Calculated properties

V2N [P-31m], Cr migration by the vacancy mechanism, on V's site, paired with a vacancy of V by r2SCAN → Bader charge of Cr in the lowest-energy configuration 0.70 e, μ(Cr) in the lowest-energy state 1.83 μB, relaxation volume in the lowest-energy state -3.2 Å^3, shortest Cr–N interatomic distance in the most stable configuration 1.94 Å
Mo3Si [Pm-3n], Cr migration by the interstitial mechanism by r2SCAN → Bader atomic charge of chromium in the transition-state configuration -0.01 e, μ(Cr) at the transition state 0 μB, V$_{rel}$ (saddle point) 19.3 Å^3, d$_{min}$(Cr-Mo) at the TS 2.00 Å, d$_{min}$(Cr-Si) at the TS 2.22 Å